Computed values

DFT (LDA) gives Ti2Ni intermetallic in I4/mcm, No. 140 (remark: doubtful: it includes the strain energy of another functional's geometry) an E_f of -0.28 eV atom⁻¹. In the lab, Ti2Ni (Fd-3m) shows a formation enthalpy of -20 kcal/mol (298 K).
r2SCAN+rVV10 predicts that the gallium aluminum nitride Ga4Al3N7 in Cm, No. 8 has an E_f of -1.11 eV atom⁻¹.
PBEsol+D3 predicts that the barium indium phosphide BaInP in Pnma, No. 62 (remark: doubtful: it includes the strain energy of another functional's geometry) has an E_f of -0.81 eV atom⁻¹.
hybrid DFT (HSE06) gives Sr2PdAl intermetallic in R3m, No. 160 (remark: doubtful: it includes the strain energy of another functional's geometry) an E_f of -0.53 eV atom⁻¹.
hybrid DFT (HSE06) predicts that VRuAg2 in P4/nmm (remark: doubtful: it includes the strain energy of another functional's geometry) has an E_f of -0.11 eV atom⁻¹.
SevenNet-l3i5+D3(BJ) (machine-learned potential) gives Mg2GeSiO6 in P2_1/c, No. 14 an E_f of -2.44 eV atom⁻¹.
TM gives the magnesium zirconium nitride MgZr2N in R3m, No. 160 (remark: doubtful: it includes the strain energy of another functional's geometry) an E_f of -0.94 eV atom⁻¹.
hybrid DFT (HSE06) predicts that MgAg2Cu intermetallic in I4/mmm, No. 139 (remark: doubtful: it includes the strain energy of another functional's geometry) has an E_f of -0.09 eV atom⁻¹.
rVV10 gives GeRhTe3 in R-3, No. 148 (remark: doubtful: it relaxed to a cell whose proportions differ from the given one's by over 8%) an E_f of -0.22 eV atom⁻¹.
hybrid DFT (HSE06) predicts that the strontium silver gallium sulfide SrAg2GaS4 in I-42m, No. 121 (remark: doubtful: it includes the strain energy of another functional's geometry) has an E_f of -0.87 eV atom⁻¹.
vdW-DF2 gives the palladium zinc silicide Pd6ZnSi in I4/mmm, No. 139 (remark: doubtful: it includes the strain energy of another functional's geometry) an E_f of -0.15 eV atom⁻¹.
DFT (r2SCAN) predicts that trivanadium tetrasulfide in C2/m, No. 12 (remark: not the ground state; doubtful: it includes the strain energy of another functional's geometry) has an E_f of -1.20 eV atom⁻¹.
hybrid DFT (HSE06) gives Zr2NbBi intermetallic in P4/mmm, No. 123 (remark: doubtful: it includes the strain energy of another functional's geometry) an E_f of -0.28 eV atom⁻¹.
DFT (r2SCAN) gives Ir3Rh5 intermetallic in P4/mmm, No. 123 an E_f of -0.02 eV atom⁻¹.
SCAN gives Ba2SrAg6 intermetallic in P6/mmm, No. 191 (remark: doubtful: it includes the strain energy of another functional's geometry) an E_f of -0.30 eV atom⁻¹.
PET-OMat-S (machine-learned potential) gives Pd4NiIn5 in P4/mmm an E_f of -0.41 eV atom⁻¹.